Formula  Symmetry  Case  Method  Remark  Result
NiSiS3  C2/m  -  rVV10  -  lowest optical phonon frequency at Γ (imaginary shown as negative) 56.83 1/cm
AlB2N3  No. 119  (110) in-plane biaxial strain of +1.5%  TASK  -  calculated E_gap 4.2 eV
Ba-Ni-Zn compound BaNiZn  No. 187  -  r2SCAN  -  unit-cell edge length a 4.272 Å; lattice parameter c 4.677 Å; calculated density 5.872 g/cm^3; mean NN distance 2.777 Å
MnScAlS2Se2  P1  -  LDA  -  electron band mass 1.08 m0
In4NP2As  No. 156  with the lattice vectors of In4NP2Sb  PBEsol  -  calculated E_gap 0.0 eV
yttrium ruthenium boride (YRu2B2)  No. 139  -  HSE06  -  ΔEf -0.6 eV/atom
Sc-Cu-Zn compound Sc2Cu3Zn  No. 164  -  PET-OMat-S (machine-learned potential)  -  volume per atom 16 A^3/atom
ThK2I5Br  No. 8  -  r²SCAN+D3(BJ)  doubtful  harmonic average of the effective mass of holes over crystal directions 1.417 m0
aluminium monoxycarbide  No. 122  [100] axis strained uniaxially by -2%  PET-OMAD-S (machine-learned potential)  -  orientation-averaged phonon thermal conductivity at room temperature 40.87 W m⁻¹ K⁻¹; in-plane (⊥ c) lattice thermal conductivity at room temperature 39.37 W m⁻¹ K⁻¹; κL along the c axis at room temperature 43.87 W m⁻¹ K⁻¹; direction-averaged lattice contribution to the thermal conductivity at room temperature with every element isotopically pure 40.94 W m⁻¹ K⁻¹
Nb-W compound NbW2  No. 67  -  PBEsol  -  EPC constant λ 0.256; mean free path of electrons at room temperature 15.37 nm
MAX-phase niobium gallium carbide  -  (0001) in-plane biaxial strain of +0.75%  r2SCAN  -  density of electronic states g(E) within roughly 0.2 eV on either side of the Fermi level 0.430 states/eV per atom; energy relative to the unstrained structure 1.451 meV per atom; average in-plane normal stress (+ tensile, − compressive) 2.056 GPa
Mg-Zr-Ti compound MgZr2Ti  No. 123  -  PBEsol  -  lowest optical phonon frequency at Γ (imaginary shown as negative) 110.8 1/cm
La4Pt4SbAs3  Imm2  -  r2SCAN  -  calculated density 9.979 g/cm^3; mean NN distance 2.757 Å; unit-cell edge length a 4.419 Å; b 16.48 Å; lattice parameter c 7.686 Å; mean separation ⟨d⟩ between arsenic and its 3 closest neighbors 2.534 Å
magnesium metagermanate ilmenite  -  (10-10) in-plane biaxial strain of -1.5%  OFR2  -  energy relative to the unstrained structure 5.067 meV per atom; average in-plane normal stress (+ tensile, − compressive) -5.358 GPa
TaSbV2O10  No. 38  -  HSE06  -  calculated lowest direct band-gap energy E_dir 3.298 eV
Y2CdSiO6  No. 148  -  AM05  -  electron band mass 0.47 m0
SnCdAsSb  No. 160  -  r2SCAN  -  volume per atom 32 A^3/atom
AgRhPbS4  Imma  -  GW (G0W0 from r²SCAN)  -  calculated E_gap 0.6 eV
cesium barium cadmium selenide (Cs2BaCd2Se4)  No. 12  -  GLLB-SC  -  calculated E_gap 3.2 eV
Ta8Ge3C  No. 89  -  r2SCAN  without LO-TO splitting  highest optical phonon frequency at Γ 337 1/cm
WRuCN  No. 109  -  PBEsol  -  lowest optical phonon frequency at Γ (imaginary shown as negative) -157.5 1/cm
AuIrO2  P63/mmc  -  N12  -  volume per atom 13 A^3/atom
Mg-Cd-Sc-Zn compound Mg2CdSc6Zn3  No. 65  -  r2SCAN  -  ΔEf -0.3 eV/atom
Bi2STeCl2  P3m1  -  LDA  without LO-TO splitting  highest optical phonon frequency at Γ 255 1/cm